{"compound": "NaSbSeTe", "system": "ultrathin sheet, +2.4% uniaxial strain along the shortest lattice vector", "method": "PBEsol", "E_vac − E_CBM [eV]": 4.5}